At the r2SCAN-D4//ωB97X-D3(BJ) level, the gas-phase dissociative ionization e⁻ + Rh(C5Me5)(CO) → Rh(CO)⁺ + C5Me5 + 2 e⁻ (remark: not checked against measurements; a ground state's spin is unsure) shows a reaction threshold energy from thermochemistry at 0 K of 10.93 eV.
At the ωB97X-D3(BJ) level, gaseous AsOF2⁻ (singlet, anion of: difluorooxoarsenic) shows a mode 1 harmonic frequency (6 modes sorted low to high) of 238 cm⁻¹, a mode 2 harmonic frequency (6 modes sorted low to high) of 271 cm⁻¹, a mode 3 harmonic frequency (6 modes sorted low to high) of 341 cm⁻¹, a mode 4 harmonic frequency (6 modes sorted low to high) of 522 cm⁻¹, a mode 5 harmonic frequency (6 modes sorted low to high) of 563 cm⁻¹ and a mode 6 harmonic frequency (6 modes sorted low to high) of 979 cm⁻¹.
According to harmonic transition-state theory on optB88-vdW//rev-vdW-DF2, SiI2(CH3)2(a) → SiI(CH3)2(a) + I(a) on the Cu(111) facet (remark: the same calculation in rev-vdW-DF2 missed its lab check on barriers; an adsorbate has partly split) has a lg(k_rev/s⁻¹) at 300 °C, site-normalised, unit coverages of -2.0.
At the rev-vdW-DF2 level, an ordered monolayer of the amine C10H6F17N (R-NH2 → RNH2*, R = 1H,1H,2H,2H-perfluorodecyl) on clean W(110) (areal density 2.36 nm⁻², 1-molecule supercell) shows a count of tail torsion angles in the gauche state of 0 per cell, an avg. no. of bonds to substrate of 1 per molecule and a N_ads–W_surf bond distance of 2.31 angstrom.
At the harmonic transition-state theory on optB88-vdW//rev-vdW-DF2 level, the reaction MoO2Br2* → MoOBr2* + O* on Mo(110) precovered with 5.3 Br per nm² (1.12 nm² cell) (remark: the same calculation in rev-vdW-DF2 missed its lab check on clean surfaces' barriers; the layer rearranges into a higher form than its reference, and a lower one may exist; the saddle has no imaginary mode on a rigid slab; may be too fast, as any rise to the separated fragments isn't counted) shows a log10 of the rate constant of the forward reaction in s⁻¹ at 200 °C of 11.7, a log10 of the rate constant of the forward reaction in s⁻¹ at 300 °C of 11.9 and a log10 of the rate constant of the forward reaction in s⁻¹ at 400 °C of 12.0.
At the r2SCAN meta-GGA level, an In atom (bonded to 6 O; 3.88 Å from the defect) at an O vacancy (charge 0; the missing O was bonded to 2 In and 1 Ga; nearest metals Ga at 1.5 Å, In at 1.8 Å, In at 2.4 Å, Zn at 3.2 Å and Zn at 3.2 Å) in non-crystalline InGaZnO4 formed by cooling at 3 kelvin per picosecond (remark: not checked against measurements; a learned potential made the glass; with the core hole its sign may differ) shows an initial-state In 1s core-level binding energy shift relative to the In average in the defect-free film of 0.20 eV and an In 1s BE shift (initial state only, same atom, defective minus pristine) of 0.26 eV.
According to transition-state theory on HSE06-D3(BJ)//r2SCAN+rVV10, the reaction [C4H9O3P]H* + MoCl5 → [C4H9O3P]MoCl4* + HCl at a full inhibitor layer of butylphosphonic acid (bound by BuPO3H2 + OH* → PC4H10O3* + H2O; 3.3 per nm²), less one molecule per cell, on amorphous HfO2 with 6.7 OH per nm² (1.19 nm² cell, gas at 10 Pa) (remark: not checked against measurements; from a constrained structure, not a true saddle; one patch of a glass that a learned potential made; the true top may be higher; with estimated vibrations) has a log10 of the forward rate constant from the adsorbed state (s⁻¹) at 400 °C of -0.6.
According to DFT (PBEsol), TiO2 (anatase, 8 f.u.) with Sc on 1 of the Ti sites and Cl on 1 of the O sites (most stable arrangement identified, P1 cell fully relaxed at 0 GPa, ideal anatase axis convention with a ≤ b) (remark: not checked against measurements; functionals give different space groups; includes local shifts around the defects) has an average a-axis polar displacement of titanium atoms of 0.071 angstrom, a b component of the average Ti polar displacement of 0.019 angstrom and a polar displacement parallel to c averaged over titanium sites of 0.019 angstrom.
According to B2GP-PLYP-D3(BJ)//ωB97X-D3(BJ), the EI fragmentation RhF(NH2) + e⁻ → [NH2]⁺ + RhF + 2e⁻ (gas phase) (remark: not checked against measurements; a ground state's spin is unsure) has a reaction threshold energy from thermochemistry at 0 K of 13.85 eV.
At the PBE0-D3(BJ)//ωB97X-D3(BJ) level, the gas-phase dissociation HfCl4(OMe2) → HfCl3(OMe2) + Cl (remark: not checked against measurements) shows a dissociation energy at 0 K of 5.06 eV.
At the B2GP-PLYP-D3(BJ)//ωB97X-D3(BJ) level, Br atom elimination from PCl2Br upon gas-phase electron capture to leave the PCl2⁻ anion (remark: not checked against measurements) shows a reaction threshold energy from thermochemistry at 0 K of 1.02 eV.
According to RPBE//rev-vdW-DF2, Ta(NH)I2/ε-TaN(10-11) (N-terminated surface) (remark: the same calculation in rev-vdW-DF2 missed its lab check) has a formation energy relative to Ta(s), HI(g), NH3(g) and H2(g) of -4.54 eV.